Computed values

When Cs2AgRhCl6 (space group P-3m1, no. 164) (under biaxial strain of +2% in the (10-10) plane) is calculated with PET-OMAD-S (machine-learned potential), the atomic volume is 29.3 A^3/atom.
We ran r2SCAN meta-GGA on V6B3C (space group Amm2) and found that its lowest q = 0 optical phonon frequency ν_opt (minus sign if imaginary) is 242.4 cm-1.
We ran SOGGA on Ge8SnSi (space group Cm) and found that its DOS near E_F (about ±0.4 eV) is 0.056 states/eV per atom.
When W2ZnO4 (space group Fd-3m, no. 227) is calculated with HSE06 hybrid DFT, the formation enthalpy is -1.16 eV per atom.
We ran PET-MAD-S 1.6 (machine-learned potential) on Ba3Mg2Cu2Bi4 (space group P-3m1, no. 164) and found that its c44 is 25.40 GPa, its Voigt-Reuss-Hill Poisson ratio ν_VRH is 0.242, its longitudinal sound speed in the polycrystalline material is 3.288 km s⁻¹, its isotropic aggregate V_S is 1.919 km s⁻¹ and its Θ_D (elastic) is 199.0 K.
When La2Ru4ZnSn3 (space group P-4m2, no. 115) is calculated with r²SCAN+SOC, the atomic volume is 21.3 A^3/atom.
When Fe4SbAs (space group Imma) is calculated with r²SCAN+rVV10 (remark: doubtful: it includes the strain energy of another functional's geometry), the enthalpy of mixing ΔH_mix from the P4/nmm end members Fe2As and Fe2Sb is 29.44 meV per atom.
When selenium trioxide (space group R-3c, no. 167) is calculated with HSEsol, the calculated E_gap is 2.16 eV.
We ran r²SCAN+rVV10 on SnHg4Se4Te (space group R3m, no. 160) (remark: without LO-TO splitting) and found that its maximum zone-center phonon frequency (no LO-TO splitting) is 167 cm-1.
When ordered Cd0.8Hg0.2S (space group R3m, no. 160) is calculated with PET-OMat-S (machine-learned potential), the atomic volume is 26.3 A^3/atom.
When Ba2GaAl (space group R3m) (+1.5% biaxial strain in the (0001) plane) is calculated with PET-OMat-S (machine-learned potential) (remark: without LO-TO splitting), the maximum zone-center phonon frequency (no LO-TO splitting) is 248 cm-1.
When Cs2KRbAu4Se4 (space group Imm2, no. 44) (+1% [100] uniaxial strain) is calculated with DFT (PBEsol), the strain energy per atom is 0.362 meV per atom and the uniaxial stress σ (positive in tension) is 0.343 GPa.
We ran HSE06 hybrid DFT on Co4ZrTaSi4 (space group Cmmm, no. 65) (+1.6% biaxial strain in (001), no Poisson relaxation) and found that its DOS near E_F (about ±0.2 eV) is 0.300 states/eV per atom, its strain energy per atom is 10.83 meV per atom and its ⟨σ_∥⟩ (tension positive) is 8.182 GPa.
We ran HSE06 hybrid DFT on Cd2HfO4 (space group C2/m) (+0.75% biaxial strain in the (001) plane) (remark: without LO-TO splitting) and found that its maximum zone-center phonon frequency (no LO-TO splitting) is 691 cm-1.
When CsAuTeSe2 (space group C2/c, no. 15) is calculated with PET-OMat-S (machine-learned potential), the atomic volume is 36.5 A^3/atom.
We ran Stillinger-Weber (force field) on ordered Hg0.2Zn0.8Te (space group R3m, no. 160) (remark: without LO-TO splitting) and found that its maximum zone-center phonon frequency (no LO-TO splitting) is 275 cm-1.
When SmYO2Br2 (space group Imma, no. 74) (under biaxial strain of -1% in the (001) plane) is calculated with rVV10, the net magnetic moment μ is 0.83 Bohr magnetons per atom.
When AlB2N3 (space group P-4m2) (at 4.5 GPa) is calculated with MS1, the atomic volume is 7.2 A^3/atom.
We ran HSE06 hybrid DFT on V3Cr (space group P4/mmm, no. 123) and found that its formation enthalpy is 0.21 eV per atom.
When TaTiSi (space group I4/mmm, no. 139) (fixed ZrTiSi cell) is calculated with r2SCAN meta-GGA (remark: doubtful), the ħω_p (directional average) is 3.699 eV and the Drude plasma frequency for light polarized along c is 2.648 eV.
When CaRuPtSi2 (space group I-4m2, no. 119) is calculated with DFT (PBEsol), the bulk modulus K is 142 GPa.
We ran HSE06 hybrid DFT on Ca3PbF8 (space group Pm-3m, no. 221) (under biaxial strain of -0.8% in the (001) plane) and found that its calculated minimum direct band gap is 7.041 eV.
When Li3AgBr3I (space group Cm, no. 8) is calculated with r2SCAN meta-GGA, the density ρ is 3.680 g/cm³, the average nearest-neighbour interatomic distance is 2.584 Å, the lattice constant a is 8.614 Å, the lattice parameter b is 8.607 Å, the length of lattice vector c is 7.402 Å and the β (conventional cell) is 125.5 degrees.
We ran r2SCAN meta-GGA on Zn5SSe3Te (space group R3m, no. 160) and found that its lattice constant a is 4.034 Å, its length of lattice vector c is 49.40 Å, its density ρ is 5.178 g/cm³ and its average nearest-neighbour interatomic distance is 2.437 Å.
We ran PBEsol0 on In2GaPAs2 (space group P3m1) and found that its calculated minimum direct band gap is 1.114 eV.
We ran HISS on AlB2P2Sb (space group P3m1) (on the lattice of GaB2P2Sb) and found that its calculated minimum direct band gap is 1.821 eV.
We ran DFT-LDA on Mo2RuCu (space group Cmmm, no. 65) and found that its formation enthalpy is 0.15 eV per atom.
When Na3Cl2Br (space group P-3m1) is calculated with SevenNet-0+D3(BJ) (machine-learned potential), the formation enthalpy is -1.94 eV per atom.
We ran r2SCAN meta-GGA on Ca2HgZn3O6 (space group P3m1) and found that its atomic volume is 14.5 A^3/atom.
When η-AuSn4 (space group Ccce, no. 68) (+1.6% biaxial strain in (001), no Poisson relaxation) is calculated with HSE03+SOC, the calculated E_gap is 0.00 eV.
We ran r²SCAN+D3(BJ) on CuO2F6 (space group P-1) (at 1 GPa) (remark: without LO-TO splitting) and found that its maximum zone-center phonon frequency (no LO-TO splitting) is 1840 cm-1.
When CdPb3S3Se (space group R3m, no. 160) is calculated with HSE06 hybrid DFT, the atomic volume is 25.5 A^3/atom.